Sc2Se2Te, 2D form, +2.4% in-plane biaxial strain by PBEsol => mean electron mass 0.81 m_e
lonsdaleite (C) (P63/mmc), +2% biaxial strain in the (0001) plane, other dimensions held by PBE => calculated band gap 3.50 eV; vs lab value: unstrained C (phase not stated): band gap = 5.47 eV (300 K)
Sb2STe2, 2D form, +2.4% in-plane biaxial strain by PW91 (remark: doubtful) => hole mass (harmonic mean over directions) 1.346 m_e
HfNb3C4 (Pmmn) by MACE-MPA-0 (machine-learned potential) => volume 11.6 Å³/atom
TlScS2 (#194), (0001) plane strained biaxially by +1% by PBEsol => energy relative to the unstrained cell 1.469 meV/atom, mean in-plane stress, positive in tension 1.046 GPa
Ge2PBr, 2D form, -1% in-plane biaxial strain by LDA (remark: doubtful) => mean electron mass 0.32 m_e
CsO3Cl (#160), (11-20) plane strained biaxially by +1.5% by PBE+D3(BJ) => calculated smallest direct gap 4.994 eV
WVSe4 (#14), opposite spins on successive (001) layers by PBEsol => density 8.131 g/cm³, mean distance to the nearest neighbour 2.464 Å